Computed values

We ran DFT-PBEsol on a single Co adatom at a densely packed step edge of V(110) (remark: the adatom is metastable, as it's lower once it enters or rearranges the surface; functionals disagree on its spin) and found that its energy at the step's foot relative to the terrace is -0.630 eV.
We ran DFT-PBEsol on a single Ru adatom at an A step (with a square microfacet) of Au(111) (remark: the adatom is metastable, as it's lower once it enters or rearranges the surface) and found that its energy at the step's foot relative to the terrace is -1.220 eV.